First-principles data

Compound & Space group & Case & Functional & Remark & Result \\
\hline
OH⁻ attack on a Zr(OH)$_{2}$F-OZr(OH)$_{3}$ cluster representing ZrO$_{2}$ with Zr–O bond rupture in aqueous medium & - & hydrolytic pathway, 1 M etchant, 3 added explicit waters & PBE0-D3(BJ)/SMD//B3LYP-D4 & this method missed its lab check; includes the metal's uptake of water; the metal may hold too few waters; forms with a further bridge, which can be much lower, were left out & ΔG of the reactant complex vs. separated reactants (25 °C) -97.4 kJ/mol; activation free energy ΔG‡ for breaking the Zr-O bond at 25 °C (referenced to infinitely separated reactants) -52.1 kJ/mol \\
wurtzite AlN & P63mc & Au on Al's site, neutral, 2 unpaired electrons, averaged over directions & PBEsol (partly with r2SCAN force constants) + T-matrix and Boltzmann transport & the same calculation in r2SCAN missed its lab check; leaves out scattering by the defect's spin or reorientation; rough, as its electronic state depends on the k-points; sensitive to a small gap between the defect's levels & phonon thermal conductivity at 300 K and a defect density of 1 × 10¹⁷ cm⁻³ 309 W/(m K); k$_{L}$ (300 K, defect conc. 1e18 cm⁻³) 288 W/(m K); lattice thermal conductivity κ$_{l}$ (300 K, 1e19 defects/cm³) 208 W/(m K); lattice thermal conductivity (LTC) with 1 × 10^20 defects/cm^3 at T = 300 K 79.7 W/(m K); phonon thermal conductivity at 300 K and a defect density of 1 × 10²¹ cm⁻³ 16.7 W/(m K) \\
Ga dangling bond (backed by three N) with the Ga replaced by Ge, near the interface of SiO$_{2}$ on the polar faces of Al$_{0.25}$Ga$_{0.75}$N & - & in Al$_{0.25}$Ga$_{0.75}$N, 0.5 Å from the metal-polar Al$_{0.25}$Ga$_{0.75}$N(0001)/SiO$_{2}$ interface (no. 1) & DFT (r2SCAN) & one site in one model; the defect moves or rebonds away from this site; includes a wider rearrangement of the stack; the same calculation in HSE06 missed its lab check & trap energy E$_{T}$ − E$_{V}$ for the +2/+1 transition, with respect to the Al$_{0.25}$Ga$_{0.75}$N valence band 1.37 eV \\
zinc-blende GaAs & F-43m & Si on Ga's site next to a vacancy of Ga, charge 0, spin 1, about C1 symmetry, nucleus: As with 4 Ga at 2.45 to 2.48 Å, 4.02 Å from the atom with the most spin & hybrid DFT (HSE06) & the ground state is unsure; the isotropic part lacks core polarization; in a test radical the isotropic part was over 25% off the all-electron value & ⁷⁵As hyperfine principal component A$_{1}$ (ordered by increasing magnitude) 5.84 MHz; ⁷⁵As A-tensor principal value (second largest in magnitude) 6.49 MHz; principal HFCC A(⁷⁵As), greatest in magnitude 32.9 MHz \\
Si on Ga's site near the interface of Si3N4 on the polar faces of GaN & - & 4.0 Å into the GaN from interface 2, the N face, (000-1), of GaN against Si3N4, at a site bonded to 4 N, Fermi level at the VBM of GaN, against Si and α-Ga & DFT (r2SCAN) & one site in one model; not checked against measurements & defect formation energy E$_{f}$ for q = +1 -2.73 eV \\
initially bare Mo(110), then modified (added Cl: 4.8 per nm²) & - & recoil ejection of MoCl2 from the surface, kick along the outward normal to the group MoCl2 as a whole with ligands that it shared with its neighbours, which has 10 Mo-Mo and 4 Cl-Mo bonds to the surface and whose Mo lies 1.82 Å below the highest atom, 0.84 nm² cell at 0 K, one trajectory after a recoil of 9.885 eV & r2SCAN molecular dynamics & - & greatest atomic displacement in the substrate at the instant the recoiling MoCl$_{2}$ escapes 0.20 Å \\
Nb_Hf substitutional defect in the TiN(001)/m-HfO$_{2}$(010)/TiN(001) heterostructure with 7.5 O/nm² in excess & - & 3.0 Å from the electrode's outermost atomic layer at interface 1, bonded to 7 O, 9.4×10¹³ cm⁻² & DFT (r2SCAN) & one site in one model; not checked against measurements & formation energy at the electrode's Fermi level (against bcc Nb and hcp Hf) 2.26 eV \\
2-atom Pt cluster on the β-Si$_{3}$N$_{4}$(10-10) surface with NH$_{2}$ and NH groups at 4.5 and 4.5 per nm², respectively & - & minimum-energy configuration found, non-reacted with the surface & HSE06+D3(BJ)//r2SCAN+rVV10 & the same calculation in r2SCAN+rVV10 missed its lab check; may include a change of the surface itself; a lower flat form between the capping groups may have been missed & energy released per atom on forming the adsorbed cluster from free gas-phase atoms (positive if exothermic) 2.99 eV \\
a-Si$_{2}$N$_{2}$O with coverages of 1.7 nm⁻² for NH$_{2}$, 3.4 nm⁻² for OH and 3.4 nm⁻² for NH & - & etch step (*NH)2(*O)SiF + HF(g) → (*NH)(*O)SiF2 + *NH2 (HF breaking the Si-N back bond), reactant geometry at the Si center: r(Si-F) = 1.59 Å, r(Si-O) = 1.64 Å, r(Si-N) = 1.69, 1.71 Å, the 1.71 Å bond dissociates, in-plane cell area 1.18 nm² & r2SCAN+rVV10 & not checked against measurements; one patch of a glass that a learned potential made; one site of one small amorphous model; the surface is metastable, as it has a lower form & initial-state adsorption energy E$_{ad}$ (negative for binding) -0.99 eV \\
the reaction (Cp)* → cyclo[CCHCHCHCH]* + H* on Ir(100) & - & - & RPBE//rev-vdW-DF2 & not checked against measurements & reaction energy for separately adsorbed reactants and products 0.62 eV \\
a single Ag adatom at an A step (with a square microfacet) of Pd(111) & - & - & DFT-PBEsol & - & distance to the nearest Pd atom at the step's foot 2.70 Å; QTAIM charge at the foot of the step 0.15 e; absolute value of the Hirshfeld magnetic moment at the step's foot 0.00 Bohr magnetons \\
In$_{2}$O$_{3}$ glass & - & reaction In-O + H2 → In-H + H-O of one molecule with one In-O bond, reaction product at a typical 2.23 Å bond, attacked In 6-fold coordinated by O, leaving O bound to 4 In at 101°, 103° and 114° to the bond & r2SCAN+rVV10 & a learned potential made the glass; other bonds change too; reducing the cations instead may be far more favourable & net Bader charge of the indium atom under attack 1.81 e; Bader charge on the leaving O atom -1.26 e; partial charge (Bader) on the attacking H of the molecule -0.37 e; QTAIM charge of the transferred H atom 0.56 e \\
clean (-111)-oriented monoclinic HfO$_{2}$ surface & - & surface O atom (bonded to 2 Hf, and to Si of the adsorbate; 0.1 Å above the adsorbate-free surface's top heavy atom) beside reacted SiBr4 (split into Br3Si (on Hf and O) and Br (on Hf)), adsorbed at an areal density of 0.76/nm² & PBEsol ΔSCF on r2SCAN+rVV10 geometries & its lab check passed, but had no case like this; other products may be lower & O 1s core ionization energy (relative to the vacuum level of the surface with no adsorbate, calibrated using one experimental peak) 537.02 eV; O 1s core-level shift with respect to the substrate line 1.37 eV \\
Ru (elemental ruthenium) & P6$_{3}$/mmc, #194 & (0001) cleavage through a layer of substitutional W on Ru sites, W coverage 3.95 atoms nm⁻² or 1 per 4 primitive 1×1 cells, no net cell charge, cleavage through a 2.13 Å interlayer gap, W on the relaxed free surface after separation & DFT (r2SCAN) & - & E$_{vac}$ − E$_{F}$ (of the face with W) 5.0 eV \\
the aqueous cleavage of the Si-N bond of Si(NH2)F2-NHSiH3 (a cluster model of silicon nitride) by HO2⁻ (keeping its O-O bond) & - & 3 further explicit waters, etchant at 1 mol/L, an alternative to the lowest path found, associative path & r2SCAN-D4/SMD//B3LYP-D4 & this method missed its lab check; ωB97M-V's Si-N barriers are far below those from measured etch rates & Gibbs energy of activation at 25 °C taken as the largest increase from the reactants or any preceding minimum 40.6 kJ/mol \\
4H-carborundum & - & Ti–C complex ($\mathrm{Ti_{Si}}$–$\mathrm{C_{Si}}$), 4H polytype, charge -1, spin 1/2, on the quasi-cubic site of Si and the quasi-cubic site of Si, about C1 symmetry, nucleus: C with 4 C at 1.60 to 1.68 Å, part of the defect, 3.1 Å from the atom with the most spin & r2SCAN on HSE06 geometries & in a test radical the isotropic part was over 25% off the all-electron value & ¹³C Fermi contact term a 108 MHz; axial component b of the carbon-13 hyperfine tensor (A∥ = a + 2b) 1.99 MHz \\